With MS-PBEl, we obtain for cubic MoCl3 [Pm-3m] (at 1 GPa) (remark: doubtful) an imaginary refractive index (193 nm) of 1.392.